DFT results

When Mg3SnSi2O8 (space group C2/m) (+2% biaxial strain in the (100) plane) is calculated with evGW0@PBEsol, the calculated smallest direct gap is 4.426 eV.